Computed values

formula; space group; system; functional; remark; result
α-cristobalite SiO2(101) with 4.9 F per nm²; -; top Si atom (originally bonded to 3 O and 1 F) carrying 1 SCH3 (the surface has 1 F fewer), 1.63 nm² cell; r2SCAN+rVV10; -; "Bader charge of the Si atom 3.23 e; total Bader charge of the ligands -0.68 e; outward displacement of the Si atom 0.07 Å; length of the Si atom's shortest bond to the surface 1.62 Å; number of the Si atom's remaining bonds to the surface 3"
Si on Mo's site in a stack of monoclinic HfO2(010) between Mo(110) electrodes with 5.6 more O per nm²; -; outermost electrode layer at interface 1, site coordinated by 9 Mo + 2 O, 9.4×10¹³ cm⁻²; LAK; "one site in one model; includes another atom's leaving its site"; Bader charge of the Si atom -0.59 e
GaN(101̄0) surface without adsorbates; -; neutral Si atom on Ga's site, A = 1.32 nm² per surface cell; r2SCAN+rVV10; the reference has a trapped carrier, so it depends on that one's depth; "Bader charge of the Si atom (in the top atomic layer) 2.33 e; Bader charge of the Si atom (in the second atomic layer) 3.16 e; Bader charge of the Si atom (in the third atomic layer) 3.14 e; Bader charge of the Si atom (in the fourth atomic layer) 3.14 e; Bader charge of the Si atom (in the sixth atomic layer) 3.14 e"
ordered Hf₀.₅Zr₀.₅O₂; Cmmm, orthorhombic; Si interstitial; r²SCAN; -; "Bader charge of the Si atom (defect charge +4) 3.29 e; Bader charge of the Si atom (defect charge +2) 2.10 e; Bader charge of the Si atom (defect charge -2) -0.14 e; Bader charge of the Si atom (defect charge -4) -1.37 e"
tetragonal perovskite BaTiO₃; -; Si on the Ba site; r²SCAN; the perfect host is probably unstable at 0 K; "Bader charge of the Si atom (defect charge +2) 3.19 e; Bader charge of the Si atom (defect charge +1) 2.51 e; Bader charge of the Si atom (defect charge 0) 1.76 e"
AlN(101̄0) surface without adsorbates; -; reaction Si (adatom) + Al (top layer) → Si (top layer) + Al (adatom) (incorporation of an adatom), A = 1.23 nm² per surface cell; r2SCAN+rVV10; -; "Bader charge of the Si atom (as an adatom) 0.39 e; Bader charge of the Si atom (in the top layer) 1.98 e"